Calculated properties

| compound | case | theory | remark | result |
|---|---|---|---|---|
| Mn substituting for Al at the Σ7 (321)[-111] symmetric tilt grain boundary in CsCl-type NiAl | one solute atom per 0.92 nm² | r2SCAN meta-GGA | not checked against measurements | E_seg,min (from a substitutional site in bulk NiAl, negative if bound) -0.22 eV |
| atom of titanium replacing aluminum at the coincidence interface joining the (110) face of NiAl to the (0001) face of ruthenium | replacing the most compressed Al, coverage one solute atom per 0.93 nm², 8:15 matching of surface cells, rotation 30°, Ru strain -0.2% and -2.2% | r2SCAN meta-GGA | not checked against measurements; an idealized interface, with no sites tried inside the Ru | energy change on moving the solute from a substitutional site in bulk NiAl to the segregation site -0.03 eV |
| tungsten substituting for nickel at the coincidence interface of NiAl(110) with N-terminated wurtzite-type AlN(000-1) | areal solute density 1/0.93 nm⁻², commensurate 8:11 surface cells, θ = 12.4°, ε(AlN) = 3.7%, -2.7% | DFT (PBEsol) | not checked against measurements; an idealized interface, with no sites tried inside the AlN | E_seg,min (from a substitutional site in bulk NiAl, negative if bound) -1.06 eV |
| Mo substituting for Ni at the coincidence interface of NiAl(110) with bcc Ta(110) | one solute atom per 0.70 nm², matched at 2:3 surface cells, rotated by 0°, Ta strained by 0.1% and 0.1% | r2SCAN meta-GGA | not checked against measurements; an idealized interface, with no sites tried inside the Ta | E_seg,min (from a substitutional site in bulk NiAl, negative if bound) -0.67 eV |